Calculations on rhombohedral In$_6$AlP$_5$Sb$_2$ (R3m) (under biaxial strain of -1.2% in the (0001) plane) with MACE-MPA-0+D3(BJ) (machine-learned potential) yield an average volume per atom of 26.9 Å3/atom.